## Rh2TeS2 [Pbcn, no. 60]
r²SCAN results
volume: 17.9 Å³ per atom

## Fe5Al4 [I4/mmm, no. 139], no spin
r²SCAN results
formation energy from the elements: 0.25 eV per atom

## rock-salt MgSe
derived from G₀W₀@HSE06 results
ΔEg (G₀W₀ − HSE06): 1.04 eV

## ScCrN2 [C2/m, no. 12]
r²SCAN+rVV10 results
volume: 10.0 Å³ per atom

## hexagonal Na3Bi [P63/mmc, no. 194]
r²SCAN results
theoretical density: 3.75 g/cm3
cohesive energy of the solid: 1.89 eV per atom
observed: density 3.7 g/cm³ (hexagonal, calculated density)

## TaRu2B [Fm-3m, no. 225]
r²SCAN results
theoretical density: 12.59 g/cm3
cohesive energy of the solid: 6.77 eV per atom
DOS(EF): 0.03 per eV per atom

## BaLu2NiO5 [Immm]
r²SCAN results
shear modulus μ: 80 GPa
E: 206 GPa

## SrIr2As2 [I4/mmm]
r²SCAN results
bulk modulus B: 98 GPa